crystal, system, functional, remark, ¹¹⁵In C_Q [MHz]
low-density amorphous structure of InGaZnO4 at 4.75 grams per cubic centimetre, "In atom (bonded to 5 O; 3.57 Å from the defect) at interstitial H (charge -1; as H on metal; nearest metals Ga at 1.7 Å, In at 2.0 Å, In at 2.4 Å, In at 3.2 Å and Ga at 3.4 Å)", HSE06 on r2SCAN geometries, "such values missed their lab check, which had only other elements; a learned potential made the glass; usually not the lowest form at this charge", 147